DFT results

## amorphous Si3N4, surface groups: 4.3 NH2/nm² + 4.3 NH/nm², reaction N-H* + Ru(C6H6)(chd) → N-Ru(C6H6)(chd·H)* (Ru(C6H6)(chd) = (benzene)(1,3-cyclohexadiene)ruthenium) at a full inhibitor layer of acetic acid (bound by AcOH + NH2* → C2H3O2* + NH3; 4.3 per nm²), less one molecule per cell,, 1.16 nm² supercell, gas pressure 10 Pa
transition-state theory on optB88-vdW//r2SCAN+rVV10 results
remark: not checked against measurements; a spectator ligand has slipped on or left its metal; its edge-sharing tetrahedra may be unusually reactive; one patch of a glass that a learned potential made; the slab has a lower form; with estimated vibrations
activation energy of the reaction from the adsorbed state, from the local Arrhenius slope at 250 °C: 1.82 eV
log10(k/s⁻¹) from the adsorbed state at 250 °C: -4.3
log10 kr (reverse reaction, kr in s⁻¹) at 250 °C: 7.4
log₁₀ of the forward reaction rate per surface site (s⁻¹) at 250 °C, back reaction ignored: -9.1

## amorphous SiO2 with 4.1 OH per nm², reaction O-[C3H9Si]* + MoF6 → O-MoF5* + [C3H9Si]F at a full inhibitor layer of (dimethylamino)trimethylsilane (bound by SiMe3(NMe2) + H* → SiC3H9* + C2H7N; 2.8 per nm²), 1.45 nm² cell, gas at 10 Pa
transition-state theory on optB88-vdW//r2SCAN+rVV10 results
remark: not checked against measurements; one patch of a glass that a learned potential made; the slab has a lower form; with estimated vibrations
activation energy of the reaction from the adsorbed state, from the local Arrhenius slope at 400 °C: 1.85 eV
log10(k/s⁻¹) from the adsorbed state at 400 °C: -1.5
log10 kr (reverse reaction, kr in s⁻¹) at 400 °C: -1.6
log10 of the probability of reaction per gas-surface collision at 400 °C: -14.6